SG4 predicts that the (110) surface of MoCu₄ (I4/mmm) (film 3.6 angstroms in thickness) has a density of states N(E) averaged over approximately EF ± 0.2 eV of 0.383 states/eV per atom.

r2SCAN+SOC gives the (100) surface of NbSn₂ (I4/mmm) (film 3.6 angstroms in thickness) a density of states N(E) averaged over approximately EF ± 0.2 eV of 1.197 states/eV per atom.

mBEEF gives the (100) surface of NbSe4 (P4/mcc) (17.6 Å film) a density of states N(E) averaged over approximately EF ± 0.2 eV of 0.273 states/eV per atom.

r2SCAN+rVV10 gives the (100) surface of AuAsTe (C2/m) (film 17.7 angstroms in thickness) (remark: doubtful) a density of states N(E) averaged over approximately EF ± 0.2 eV of 0.327 states/eV per atom.

v2-sregTM gives MnGaSn (I4/mmm) a density of states N(E) averaged over approximately EF ± 0.2 eV of 0.456 states/eV per atom, a degree of spin polarisation around EF of 32.49 % and a largest single-site spin moment (m_max) of 2.387 μ_B.

r2SCAN+D3(BJ) gives the (110) surface of ScPdAuZn (F4̄3m) (film 13.5 angstroms in thickness) a density of states N(E) averaged over approximately EF ± 0.2 eV of 0.500 states/eV per atom.

SCAN+rVV10 predicts that the (112̄0) surface of ZrInSeS (R3m) (film 5.4 angstroms in thickness) has a density of states N(E) averaged over approximately EF ± 0.2 eV of 0.307 states/eV per atom.

TASK gives the (101) surface of MoFe₄ (I4/mmm) (film 8.4 angstroms in thickness) (remark: doubtful) a density of states N(E) averaged over approximately EF ± 0.2 eV of 0.682 states/eV per atom, a degree of spin polarisation around EF of -16.84 % and a largest single-site spin moment (m_max) of 3.238 μ_B.

HSE06 predicts that the (10-11) surface of NiCu (R-3m) (4.3 Å film) has a density of states N(E) averaged over approximately EF ± 0.2 eV of 0.275 states/eV per atom, a degree of spin polarisation around EF of -12.75 % and a largest single-site spin moment (m_max) of 1.095 μ_B.

LDA gives the (110) surface of UAs (Pm-3m) (12.2 Å film) a density of states N(E) averaged over approximately EF ± 0.2 eV of 2.885 states/eV per atom, a degree of spin polarisation around EF of 76.41 % and a largest single-site spin moment (m_max) of 2.383 μ_B.

HSE06 predicts that the (110) surface of Heusler ScPd₂In (film 9.2 angstroms in thickness) has a density of states N(E) averaged over approximately EF ± 0.2 eV of 0.342 states/eV per atom.

HSE06 gives the (100) surface of LaPd₅Al₂ (I4/mmm) (film 4.2 angstroms in thickness) (remark: doubtful) a density of states N(E) averaged over approximately EF ± 0.2 eV of 0.446 states/eV per atom.

HSEsol gives GdPt₂Si₂ (P4/nmm) a density of states N(E) averaged over approximately EF ± 0.2 eV of 0.378 states/eV per atom, a degree of spin polarisation around EF of 2.74 % and a largest single-site spin moment (m_max) of 7.128 μ_B.

PBEsol predicts that TiNbRu₃Al (Amm2) has a density of states N(E) averaged over approximately EF ± 0.2 eV of 0.209 states/eV per atom.

HISS gives Au₃SnSb₂ (I4/mmm) a density of states N(E) averaged over approximately EF ± 0.2 eV of 0.322 states/eV per atom.

LDA predicts that the (111) surface of L12 YTl₃ (film 8.1 angstroms in thickness) (remark: doubtful) has a density of states N(E) averaged over approximately EF ± 0.2 eV of 0.718 states/eV per atom.